First-principles data

Crystal	Space group	Case	Functional	Result
rhombohedral Al$_2$B$_5$N$_4$P$_3$	#160	-	SOGGA	DOS near E$_F$ (about ±0.4 eV) 0.113 states/eV per atom
monoclinic Re$_3$S$_2$Se$_4$Te$_2$W	#6	-	rev-vdW-DF2	DOS near E$_F$ (about ±0.4 eV) 0.379 states/eV per atom
Gd6TaO12	R-3	-	OFR2	DOS near E$_F$ (about ±0.4 eV) 0.248 states/eV per atom; spin polarization around the Fermi energy 94.67 %; maximum atom-resolved spin moment 6.611 Bohr magnetons
monoclinic PdPt$_3$Si$_4$	#6	-	rSCAN	DOS near E$_F$ (about ±0.4 eV) 0.240 states/eV per atom
cubic FeGa$_4$Mn$_4$Ni$_4$Ru$_3$	#215	+0.75% [111] uniaxial strain	PBEsol	DOS near E$_F$ (about ±0.4 eV) 0.695 states/eV per atom; spin polarization around the Fermi energy 49.49 %; maximum atom-resolved spin moment 3.016 Bohr magnetons; energy relative to the unstrained structure 0.666 meV atom⁻¹; uniaxial normal stress (compression negative) 2.332 GPa
Ni3P-type GeTa$_3$	-	-1.5% (001) biaxial strain	PBEsol	DOS near E$_F$ (about ±0.4 eV) 0.639 states/eV per atom; energy relative to the unstrained structure 8.891 meV atom⁻¹; average in-plane normal stress (+ tensile, − compressive) -5.673 GPa
triclinic InS$_4$Sb	#2	-	BEEF-vdW	DOS near E$_F$ (about ±0.4 eV) 0.290 states/eV per atom
orthorhombic Al$_3$Cu$_3$NbNi$_3$Ti$_2$	#44	pressure: 20 GPa	PBEsol	DOS near E$_F$ (about ±0.4 eV) 0.342 states/eV per atom